crystal	symmetry	functional	remark	ΔE vs. Amm2 order [meV/atom]
Sr<sub>3</sub>Pd<sub>3</sub>Ga<sub>2</sub>Sn	Imm2	hybrid DFT (HSE06)	doubtful: it includes the strain energy of another functional's geometry	6.052